DFT results

A Ga atom (neighbours O at 1.75, 1.80 and 1.80 Å; nearest metal Zn at 2.78 Å; 2.29 Å from the defect) at an O vacancy (charge +2; the missing O was bonded to 2 Ga and 1 Zn; nearest metals Ga at 2.3 Å, Ga at 2.8 Å, Zn at 3.4 Å and In at 4.0 Å) in underdense amorphous InGaZnO4 of density 5.24 g/cm³ was studied in LAK on r2SCAN geometries (remark: such values missed their lab check; a learned potential made the glass), where its quadrupole coupling C_Q of ⁷¹Ga equals 59.8 MHz and its field-gradient asymmetry η equals 0.19.